Calculated properties

| Crystal | Space group | System | Theory | Remark | Result |
|---|---|---|---|---|---|
| gas-phase reaction MoO2Cl2 + C6H5OH → MoO(OC6H5)(OH)Cl2 | - | second reactant: a molecular model of a phenolic hydroxyl; surface modeled: an oxidised carbon mask, or a resist | transition-state theory with Eckart tunneling on ωB97M-V//ωB97X-D3(BJ) | not checked against measurements | log10 of the per-collision reaction probability at 100 °C in the high-pressure limit -16.1; log10 of the per-collision reaction probability at 200 °C in the high-pressure limit -14.1; log10 of the per-collision reaction probability at 300 °C in the high-pressure limit -12.8; log10 of the per-collision reaction probability at 400 °C in the high-pressure limit -11.9 |
| gas-phase dissociation PbMe2 → PbMe + CH3 | - | - | PBE0-D3(BJ)//ωB97X-D3(BJ) | not checked against measurements | 0 K bond dissociation energy 1.84 eV |
| 4H-SiC | - | v_{C}–Hᵢ, 4H polytype, charge 0, spin 1/2, on the quasi-cubic site of C, about Cs symmetry, nucleus: Si with 4 C at 1.88 to 1.91 Å, 6.25 Å from the atom with the most spin | HSE06 | - | local spin population from Voronoi analysis 0.013 electrons; PAW-sphere s spin population of the atom 0.002 electrons; p-projected spin magnetization within the atom's PAW sphere 0.005 electrons; integrated d spin density inside the atomic PAW sphere 0.002 electrons |
| electron-induced heterolytic cleavage SOF₂ → SOF⁺ + F⁻ in the gas phase | - | - | B2GP-PLYP-D3(BJ)//ωB97X-D3(BJ) | not checked against measurements | E_th (thermochemical, 0 K) 10.33 eV |
| otherwise H-covered Si(001)-(2×1) with SB steps (rebonded) | - | reaction Br* + H* → HBr(g) (recombinative desorption) at the two atoms of the upper terrace's last dimer (Ge-Br and Ge-H), surface cell area 4.73 nm² | HSE06-D3(BJ)//r2SCAN+rVV10 with a ωB97M-V cluster correction | not checked against measurements | energy change of reaction, final state = separated products 2.43 eV; reaction energy to the adsorbed products, before desorption 2.05 eV; E_des of the gaseous product 0.38 eV |
| gas-phase dissociation VO(OiPr)3 → V(OiPr)3 + O | - | - | r2SCAN-D4//ωB97X-D3(BJ) | not checked against measurements | 0 K bond dissociation energy 6.85 eV |
| interstitial H in a-InGaZnO₄ cooled at a rate of 3 K ps⁻¹ | - | sample #4, 168 atoms | HSE06 + transition-state theory with r2SCAN prefactors | a learned potential made the glass; the activation energy is too high, to judge by measurements | diffusion activation energy of the defect (charge state +1, 100–400 °C) 1.22 eV; base-10 logarithm of the diffusivity prefactor D_0 in cm²/s in the +1 charge state, 100–400 °C -1.3 |
| the gas-phase reaction P(NMe2)3 + HF → PF(NMe2)2 + HNMe2 | - | - | r2SCAN-D4//PBE0-D3(BJ) | not checked against measurements | heat of reaction at 298 K (ΔH, negative if exothermic) -55.7 kJ mol⁻¹ |
| polar orthorhombic (Pca21) Hf₀.₅Zr₀.₅O₂ with Sn on 18.8% of the cation sites | - | no applied stress, one quasirandom Hf₁₃Zr₁₃Sn₆O₆₄ supercell, single-domain homogeneous reversal by way of the T phase (P4_2/nmc) | PBEsol | the same calculation in r2SCAN+rVV10 missed its lab check; real films switch at far lower fields | forward-switching intrinsic E_c, from the steepest gradient of the energy–polarization path 15.5 MV/cm; theoretical intrinsic coercivity from the steepest slope of the polarization-reversal path, backward 12.6 MV/cm |
| polar orthorhombic (Pca21) Hf₀.₅Zr₀.₅O₂ with Ba on 6.25% of the cation sites and compensating vacancies on 3.12% of the O sites | - | unstressed, one Hf₁₅Zr₁₅Ba₂O₆₂ special quasi-random structure, single-domain, long axis labelled 1, positive 3 along the polarization relative to the fluorite parent phase | r2SCAN+rVV10 | not checked against measurements | stiffness matrix element C11 351 GPa; stiffness matrix element C22 325 GPa; stiffness matrix element C33 337 GPa; stiffness matrix element C23 106 GPa; stiffness matrix element C13 103 GPa; stiffness matrix element C12 128 GPa |
| one K atom on suspended single-layer 1H-MoTe₂ with one O substituting for Te on the upper side | - | adsorption site on approach from below | r2SCAN+rVV10 | this method missed its lab check | height relative to the layer mid-plane (negative below) -4.49 Å |
| Y,Ge-codoped t-Hf₀.₅Zr₀.₅O₂ (P42/nmc) with 12.5% Y and 6.25% Ge on the cation sublattice and 3.12% of O sites vacant for charge compensation | - | stress-free, Hf₁₃Zr₁₃Y₄Ge₂O₆₂ SQS supercell, one configuration | HSE06 on r2SCAN+rVV10 geometries | not checked against measurements | top of the occupied states relative to that of the polar Pca2_1 phase, anion-aligned 0.04 eV; E_CBM − E_CBM(polar Pca21 phase), aligned at the anions 0.21 eV |
| gas-phase reaction e + C₂H → CH + C⁺ + 2e | - | parent molecule: ethynyl radical | ωB97M-V//ωB97X-D3(BJ) | not checked against measurements | E_th (thermochemical, 0 K) 18.75 eV |
| β-Si3N4(0001) with 6.0 NH2 and 6.0 NH per nm² | - | reaction N-H* + SiHCl3 → N-SiCl3* + H2 (first ligand exchange), 1.50 nm² cell | transition-state theory on rev-vdW-DF2//r2SCAN+rVV10 | r2SCAN+rVV10 missed its lab check on barriers | base-10 logarithm of the forward reaction rate constant (s⁻¹) from the adsorbed complex at 300 °C 2.1; base-10 logarithm of the forward reaction rate constant (s⁻¹) from the adsorbed complex at 400 °C 3.5 |
| Mg-substituted wurtzite ZnO (33.3% cation-site substitution) | - | ε = -1% (biaxial), (0001) film, Zn₃₂Mg₁₆O₄₈ SQS supercell, collective wurtzite-to-wurtzite inversion via the layered-hexagonal geometry | r2SCAN | - | P_s along c (ΔP/2) 86.6 μC cm⁻² |
| Si₃₂C₁₆O₄₈H₃₂ supercell representing OSG (SiCOH) with one CH₂ bridge per three oxygen bridges | - | one Xe atom, energetically preferred site in one glass model, centered 3.44 Å from the nearest atom of the unperturbed network, closest approach Xe–H at 3.46 Å | r2SCAN on r2SCAN+rVV10 geometries | not checked against measurements; the glass is a bond-switching model | binding energy of the dissolved species in the host (free gas as zero, negative if bound) -0.10 eV |
| one Pd atom on free-standing monolayer h-BN with a four-atom hole (one N and its three neighbours) whose 6 rim atoms are replaced by O | - | where it lands | r2SCAN+rVV10 | - | electrons lost by Pd according to Bader charge analysis 0.06 e; local magnetic moment on the Pd atom from Hirshfeld partitioning 0.00 μ_B; net spin magnetization 0 μ_B; shortest Pd-O distance 2.68 Å; shortest Pd-B distance 3.02 Å |
| single Cu adatom on suspended graphene with one C vacancy, biaxially stretched by 2% | - | - | r2SCAN+rVV10 | this method missed its lab check | binding energy at the global-minimum site with respect to the free atom, positive if bound 4.59 eV; saddle-point energy for passing through, measured from the free-atom limit -3.48 eV; energy of the Cu atom at its global minimum site, bulk Cu as reference -0.45 eV; ΔE_TS for passing through the sheet (ref. bulk Cu) 0.66 eV; energy relative to an adatom on the pristine sheet at its deepest site -3.90 eV; energy relative to an adatom on the pristine sheet at the transition state for passing through -2.79 eV |
| 4-layer stack of InSe in AbbA BccB CaaC BccB stacking | - | site letters run upward through the stack, cations lowercase and anions uppercase | optB86b-vdW | not checked against measurements | energy of the valence band top measured from the vacuum level above -5.601 eV; E_C − E_vac,top -4.936 eV |
| La-substituted wurtzite Ga₀.₇₅Sc₀.₂₅N (8.33% cation-site substitution) | - | stress-free, Ga₃₂Sc₁₂La₄N₄₈ SQS supercell, one configuration | LDA | not checked against measurements | electromechanical coupling coefficient k_t² 11.7 % |
| AlSb | F4̄3m | shear displacement of 1/2[11̄0] across the (111) slip plane, shuffle set, n = 2×10²⁰ cm⁻³ | r2SCAN | - | magnitude of the slip displacement vector 4.368 Å |
| alpha-quartz SiO₂ | - | C_{Si}–v_{O}, charge -2, C1 symmetry, local vibrational mode: the only one, mostly of atoms other than the defect's C, in a phonon gap | RPBE at r2SCAN's lattice | its lab check passed, but had no case like this; the structure may be metastable in r2SCAN | ω_harm 929 1/cm |
| gaseous SbH2Br | - | - | PBE0-D3(BJ) | - | d(Sb-H), centre to ligand 1.712 Å; d(Sb-Br), centre to ligand 2.512 Å; intrinsic atomic orbital charge on the central Sb 0.50 e; QTAIM charge on the central Sb 1.12 e |
| Σ41 (910)[001] symmetric tilt grain boundary in fcc Al | - | - | RPBE | the same calculation in r2SCAN missed its lab check; may depend on the cell's size | specific grain boundary energy 0.440 J/m^2 |